{"compound": "SiN", "space_group": "Pnnm", "method": "DFT-PBEsol", "onset of strong absorption (10 per μm) [eV]": 3.054, "reflectance at 589 nm [%]": 18.97, "refractive index at 589 nm": 2.543, "extinction coefficient at 589 nm": 0.011, "refractive index at 193 nm": 2.328, "extinction coefficient at 193 nm": 0.747, "measured": "SiN (phase not stated): refractive index = 2.2 (at 1550 nm, LPCVD film, nominal composition)"}
{"compound": "ScTeI", "space_group": "Pmmn", "system": "nanosheet, 3-layer stack", "method": "r2SCAN+D3(BJ)", "electron affinity [eV]": 4.48}
{"compound": "CoFe2Mn2(010)", "space_group": "Fmmm", "system": "film thickness 7.9 Å", "method": "WC", "net moment [μB per atom]": 1.90}
{"compound": "Mg2CaBa3", "space_group": "P4/mmm", "method": "DFT-PBEsol", "lowest optical phonon at the zone centre (negative if imaginary) [cm⁻¹]": 45.58}
{"compound": "PdNi2B", "space_group": "Cmcm", "system": "Ga substituting for B, 1 in 6", "method": "DFT (r2SCAN)", "density of states within about 0.4 eV of the Fermi level [states/eV per atom]": 0.729}
{"compound": "antifluorite Li2S(110)", "system": "film thickness 16.0 Å", "method": "vdW-DF", "calculated smallest direct gap [eV]": 3.737}
{"compound": "SnAgNi2", "system": "slab cut parallel to the (100) plane, approximately 9 Å in thickness, {0001}-oriented in the parent hexagonal frame, germanium in place of the outermost tin", "method": "DFT-PBEsol", "mean distance to the nearest neighbour [Å]": 2.493, "height between the outermost atoms [Å]": 7.095, "distance from a replaced site to the nearest atom of the rest of the film [Å]": 2.380}
{"compound": "BiGaPt2Zr2", "space_group": "I-42d", "method": "DFT (r2SCAN)", "calculated band gap [eV]": 1.08}
{"compound": "InTi3N", "space_group": "R-3m", "system": "Bi_Ti, 1 of 21 replaced", "method": "hybrid DFT (HSE06)", "substitution energy [eV]": 3.72}
{"compound": "Hf4InC2Sb", "space_group": "P-6m2", "system": "(11-20) surface, 5.0 Å film", "method": "HSEsol", "remark": "doubtful: it includes the strain energy of another functional's geometry", "surface energy [J/m²]": 2.27}
{"compound": "Hg3SeTe2", "space_group": "I-4m2", "method": "DFT-PBEsol", "volume [Å³ per atom]": 32.7}
{"compound": "NiSn2F6(10-10)", "space_group": "P-3", "system": "film thickness 20.3 Å", "method": "DFT-PBEsol", "largest spin moment on one atom [μB]": 1.652}
{"compound": "Sn9Y2Sr", "space_group": "P4/mmm", "method": "DFT (r2SCAN)", "density of states within about 0.4 eV of the Fermi level [states/eV per atom]": 0.449}
{"compound": "Na4C4P3N", "space_group": "Fmm2", "method": "DFT (r2SCAN)", "density [g/cm³]": 1.619, "mean distance to the nearest neighbour [Å]": 1.827, "lattice constant a [Å]": 8.404, "lattice constant b [Å]": 10.81, "lattice constant c [Å]": 11.16, "mean distance from N to its nearest neighbour [Å]": 1.175}
{"compound": "CrV2Ti", "space_group": "P4/mmm", "system": "Cr_Ti (q = 0), 32-atom supercell, referenced to the pure elements", "method": "DFT (r2SCAN)", "defect formation energy [eV]": 0.42}
{"compound": "InCo2Nb2(100)", "space_group": "P4/mbm", "system": "film thickness 3.5 Å", "method": "r2SCAN+SOC", "density of states within about 0.2 eV of the Fermi level [states/eV per atom]": 0.892, "largest spin moment on one atom [μB]": 1.677, "largest orbital moment on one atom, in size [μB]": 0.075}